{"compound": "NbPBr", "space_group": "P-6m2", "method": "PBE+D3(BJ)", "formation energy [eV per atom]": -0.5}
{"compound": "InGa3AlP5", "space_group": "R3m", "method": "PBEsol", "formation energy [eV per atom]": -0.4}
{"compound": "In₂GeSnO₇", "space_group": "Cm, monoclinic", "method": "r2SCAN", "remark": "doubtful: it includes the strain energy of another functional's geometry", "formation energy [eV per atom]": -1.8}
{"compound": "PdNi₃Ge₄", "space_group": "Pm, monoclinic", "method": "r2SCAN", "remark": "doubtful: it includes the strain energy of another functional's geometry", "formation energy [eV per atom]": -0.3}
{"compound": "RuCuAl₂", "space_group": "P4/mmm, tetragonal", "method": "PBE", "formation energy [eV per atom]": -0.5}
{"compound": "CdZn4O5", "space_group": "I-4m2", "method": "r2SCAN", "formation energy [eV per atom]": -1.5}
{"compound": "ScGe₂TaS₆", "space_group": "Fm3̄m, cubic", "method": "LDA", "remark": "doubtful: it includes the strain energy of another functional's geometry", "formation energy [eV per atom]": -0.6}
{"compound": "Li₃Ni₃AgO₈", "space_group": "R3̄m, rhombohedral", "method": "PBE", "remark": "doubtful: it includes the strain energy of another functional's geometry", "formation energy [eV per atom]": -0.9}
{"compound": "ordered CuS₀.₅Se₀.₅", "space_group": "P3m1, trigonal", "method": "SevenNet-0 (machine-learned potential)", "formation energy [eV per atom]": -0.2}
{"compound": "Mg₂Cr₂Zr₂O₉", "space_group": "P3̄c1, trigonal", "method": "PBE+U", "formation energy [eV per atom]": -3.1}
{"compound": "B₃InN₂As₂", "space_group": "P3m1, trigonal", "method": "PBEsol", "formation energy [eV per atom]": 0.1}
{"compound": "Zr₃S₅Te", "system": "isolated sheet", "method": "MACE-MPA-0 (machine-learned potential)", "formation energy [eV per atom]": -1.4}